crystal, symmetry, method, result
Ga₃As₂Sb, "Cmc2₁, No. 36", PET-OMAD-S (machine-learned potential), mean lattice thermal conductivity at 300 K 14.74 W/(m K); mean lattice thermal conductivity at 300 K with a single isotope of each element 14.94 W/(m K)
GaAlAsN, Pmc21, PET-OMAD-S (machine-learned potential), lowest optical phonon at the zone centre (negative if imaginary) 79.91 cm⁻¹